| formula | space group | case | method | result |
|---|---|---|---|---|
| ordered In₀.₅Ga₀.₅As | P3m1, No. 156 | (0001) biaxial strain, ε = +1.6% | DFT (PBEsol) | E(ε) − E(0) 5.095 meV/atom; average in-plane stress (tensile positive) 1.937 GPa |
| ordered Sn₀.₁₂₅Si₀.₈₇₅C | R3m, No. 160 | (0001) biaxial strain, ε = -1% | DFT (PBE) | E(ε) − E(0) 3.766 meV/atom; average in-plane stress (tensile positive) -5.407 GPa |
| Ag₉InSn₂ | P6̄m2, No. 187 | (112̄0) biaxial strain, ε = -2.4% | PET-OMat-S (machine-learned potential) | E(ε) − E(0) 4.169 meV/atom; average in-plane stress (tensile positive) -1.192 GPa |
| ordered GaTe₀.₂₅Se₀.₇₅ | P3m1, No. 156 | uniaxial strain ε = -1.2% along [112̄0] | PBE+D3(BJ) | E(ε) − E(0) 1.025 meV/atom; σ (uniaxial, tension positive) -0.990 GPa |
| berlinite-type GaPO₄ | - | (0001)-plane biaxial strain: +1.5%, cell clamped out of plane | DFT (PBE) | E(ε) − E(0) 0.911 meV/atom; average in-plane stress (tensile positive) 1.129 GPa |
| zinc-blende ZnS | - | +1.5% axial strain along [111] at fixed cross-section | PBE+D3(BJ) | E(ε) − E(0) 1.912 meV/atom; σ (uniaxial, tension positive) 1.985 GPa |
| HfZrNbN3 | I4mm | +3% biaxial strain in the (001) plane | PET-MAD-S 1.6 (machine-learned potential) | E(ε) − E(0) 33.88 meV/atom; average in-plane stress (tensile positive) 14.53 GPa |
| ordered In₀.₅Al₀.₅N | P3m1, No. 156 | (0001) biaxial strain, ε = -1% | PET-OMAD-S (machine-learned potential) | E(ε) − E(0) 2.442 meV/atom; average in-plane stress (tensile positive) -3.077 GPa |
| Si3Ge2Sn | P3m1 | +0.5% biaxial strain in the (0001) plane | WC | E(ε) − E(0) 0.591 meV/atom; average in-plane stress (tensile positive) 0.817 GPa |
| hexagonal close-packed Ti | - | uniaxial strain ε = +1.5% along [0001] | PET-OMAD-S (machine-learned potential) | E(ε) − E(0) 1.654 meV/atom; σ (uniaxial, tension positive) 2.080 GPa |
| cotunnite (PbCl2) | Pnma | +3.6% biaxial strain in the (010) plane | PET-OMat-S (machine-learned potential) | E(ε) − E(0) 3.374 meV/atom; average in-plane stress (tensile positive) 0.474 GPa |
| KY₂AgO₄ | C2/m, No. 12 | (010)-plane biaxial strain: -2.4%, cell clamped out of plane | PET-MAD-S 1.6 (machine-learned potential) | E(ε) − E(0) 12.76 meV/atom; average in-plane stress (tensile positive) -5.900 GPa |